V₂Ti₂HfN₅ (I4/mmm, tetragonal), Zr dopant on a Hf site, substitution level 1/5 | GGA-PBEsol (remark: doubtful: this method may have relaxed the cell to another structure than the given one) | density of states within about 0.4 eV of the Fermi level 0.574 states/eV per atom